Calculated properties

1. N_O defect in amorphous InGaZnO4, O site originally coordinated by Ga (1.83 Å) and two Zn (1.93 and 1.96 Å): HSE (remark: a learned potential made the glass; not checked against measurements, and a related check on crystals missed; one site in one model) reaction energy of filling the O vacancy (negative if favourable) (from ½N2, charge 0 when empty and -1 when filled, Fermi level at the conduction band minimum) 0.28 eV, reaction energy of filling the O vacancy (negative if favourable) (from ½N2, charge +2 when empty and -1 when filled, Fermi level at the conduction band minimum) 0.89 eV